1. HgZn2S3 [Imm2], (100) surface, 7.8 Å film: MACE-MPA-0 (machine-learned potential) surface energy 0.3 J/m²